First-principles data

When AuGa₂La₃ (P4/mmm) (-0.75% biaxial strain parallel to (001)) is calculated with r2SCAN, the electronic density of states near the Fermi level (within about 0.2 eV) is 0.816 states/eV per atom, the strain energy per atom is 0.303 meV/atom and the average in-plane stress (σxx + σyy)/2 (tensile > 0) is -0.376 GPa. We ran r2SCAN on Mg₂Pd₃Y (P4/mmm) and found that its electronic density of states near the Fermi level (within about 0.2 eV) is 0.447 states/eV per atom, its ħω_p (directional average) is 6.193 eV, its ħω_p,ab is 5.990 eV, its free-carrier plasma energy in the c direction is 6.579 eV, its ρ × λ (directional average) is 10.35 10⁻¹⁶ Ω m² and its resistivity–mean free path product in the basal plane is 11.28 10⁻¹⁶ Ω m². When LaPPt₅ (P4/mmm) is calculated with BEEF-vdW, the electronic density of states near the Fermi level (within about 0.2 eV) is 0.398 states/eV per atom. When NbSSe₃W (P3m1) (+0.8% biaxial strain parallel to (0001)) is calculated with r2SCAN+D3(BJ), the electronic density of states near the Fermi level (within about 0.2 eV) is 0.511 states/eV per atom, the strain energy per atom is 1.877 meV/atom and the average in-plane stress (σxx + σyy)/2 (tensile > 0) is 1.831 GPa. When AuCuY (I4mm) is calculated with PBEsol, the electronic density of states near the Fermi level (within about 0.2 eV) is 0.381 states/eV per atom, the mean magnitude of the group velocity on the Fermi surface is 6.101 10⁵ m/s, the polycrystalline shear modulus in the Voigt-Reuss-Hill approximation is 30.92 GPa, the VRH-averaged elastic modulus E is 84.38 GPa, the C11 is 124.1 GPa and the C12 is 80.89 GPa. When As₂Fe₃ (P3̄m1) is calculated with PBEsol, the electronic density of states near the Fermi level (within about 0.2 eV) is 1.077 states/eV per atom, the spin polarization around the Fermi energy is -45.99 %, the polycrystalline shear modulus in the Voigt-Reuss-Hill approximation is 62.56 GPa, the VRH-averaged elastic modulus E is 166.9 GPa, the C11 is 266.7 GPa and the C12 is 125.0 GPa. When Hf3Pt2 (P-3m1) is calculated with AM05, the electronic density of states near the Fermi level (within about 0.2 eV) is 0.959 states/eV per atom. We ran PBEsol on MgRuSn (Pmmm) (using the MgRuGa cell parameters) and found that its electronic density of states near the Fermi level (within about 0.2 eV) is 0.394 states/eV per atom and its mean magnitude of the group velocity on the Fermi surface is 7.482 10⁵ m/s. When TaW3Mo4 (Pmmm) (-0.75% biaxial strain in the (100) plane) is calculated with rev-vdW-DF2, the electronic density of states near the Fermi level (within about 0.2 eV) is 0.522 states/eV per atom. When Ag₃Ni (Pm3̄m) is calculated with r2SCAN+SOC (remark: doubtful), the electronic density of states near the Fermi level (within about 0.2 eV) is 0.469 states/eV per atom. When FeB-type TiSi (Pnma) (+0.5% biaxial strain in the (001) plane) is calculated with HSE06, the electronic density of states near the Fermi level (within about 0.2 eV) is 0.182 states/eV per atom, the strain energy per atom is 0.822 meV/atom and the average in-plane stress (σxx + σyy)/2 (tensile > 0) is 1.673 GPa. We ran HSE06 on Sc2ZrN3 (Immm) and found that its electronic density of states near the Fermi level (within about 0.2 eV) is 0.157 states/eV per atom, its polycrystalline shear modulus in the Voigt-Reuss-Hill approximation is 181.0 GPa, its VRH-averaged elastic modulus E is 432.7 GPa, its ν (Hill average) is 0.195, its speed of sound (longitudinal, polycrystalline) is 9.418 km/s and its isotropic aggregate VS is 5.795 km/s. We ran r2SCAN on BaLa2Se3 (P-3m1) and found that its electronic density of states near the Fermi level (within about 0.2 eV) is 0.453 states/eV per atom, its ħω_p (directional average) is 3.072 eV, its ħω_p,ab is 3.359 eV, its free-carrier plasma energy in the c direction is 2.396 eV, its ρ × λ (directional average) is 27.48 10⁻¹⁶ Ω m² and its resistivity–mean free path product in the basal plane is 22.57 10⁻¹⁶ Ω m². We ran r2SCAN+rVV10 on ordered PtSi₀.₇₅Ge₀.₂₅ (Pm) and found that its electronic density of states near the Fermi level (within about 0.2 eV) is 0.218 states/eV per atom. We ran LAK on SnPtSe4 (P2/m) and found that its electronic density of states near the Fermi level (within about 0.2 eV) is 0.269 states/eV per atom. When Mo₃Rh (Pm3̄n) (using the Nb₃Rh cell parameters) is calculated with TM, the electronic density of states near the Fermi level (within about 0.2 eV) is 1.499 states/eV per atom.